Simulation summary

monoclinic Pt₃Fe [C2/m, #12] | WC | net spin moment: 0.9 Bohr magnetons per atom [expt.: Pt3Fe (disordered fcc, Fm-3m): saturation moment per atom 1 μB (disordered by cold working, low temperature)]
corundum-type V₂O₃ [R3̄c, #167] | GGA-PBE | net spin moment: 0.5 Bohr magnetons per atom
Ni3AuAg2 [P-3m1], on the lattice of Ni3AuIn2 | GGA-PBE | net spin moment: 0.1 Bohr magnetons per atom
orthorhombic MgCo₂O₃ [Cmc2₁, #36] | GGA-PBE | net spin moment: 1.0 Bohr magnetons per atom
VMoN2 [P4/mmm] | WC (remark: doubtful) | net spin moment: 0.1 Bohr magnetons per atom
orthorhombic Fe₂GaO₄ [Imma, #74], -1% biaxial strain in the (100) plane | WC | net spin moment: 0.1 Bohr magnetons per atom [expt.: unstrained Fe2GaO4 (spinel, Fd-3m): saturation moment per atom 0.679 μB (quenched)]
cubic MnS₂ [Pa3̄, #205], spins ferromagnetic | HSE | net spin moment: 0.3 Bohr magnetons per atom
FeSe [Cmme], +2.4% biaxial strain in the (001) plane, other dimensions held | rev-vdW-DF2 | net spin moment: 0.0 Bohr magnetons per atom
VFe2Sn [I4/mmm], +1% biaxial strain in the (100) plane | GGA-PBE | net spin moment: 0.0 Bohr magnetons per atom
tetragonal Cr₂ZrCN₂ [I4mm, #107] | r²SCAN | net spin moment: 0.9 Bohr magnetons per atom
orthorhombic CrGaF₅ [Immm, #71], +4.5% biaxial strain in the (010) plane | GGA-PBEsol | net spin moment: 0.6 Bohr magnetons per atom
HfMn6Sn6 [P6/mmm] | optB88-vdW | net spin moment: 1.0 Bohr magnetons per atom